Computed values

With transition-state theory on optB88-vdW//r2SCAN+rVV10, we obtain for the reaction [C6H5S]* + Ru(tmm)(CO)3 → [C6H5S]Ru(tmm)(CO)2* + CO (Ru(tmm)(CO)3 = tricarbonyl(trimethylenemethane)ruthenium) at a full inhibitor layer of benzenethiol (bound by PhSH + NH2* → C6H5S* + NH3; 3.4 per nm²) on amorphous Si3N4 with 4.3 NH2 and 4.3 NH per nm² (1.16 nm² cell, gas at 10 Pa) (remark: not checked against measurements; a higher saddle may lie on the way; an unconfirmed saddle; its edge-sharing tetrahedra may be unusually reactive; one patch of a glass that a learned potential made; the slab has a lower form; with estimated vibrations) a log10 of the surface reaction rate constant relative to the adsorbed state, k in s⁻¹, T = 250 °C of -15.4.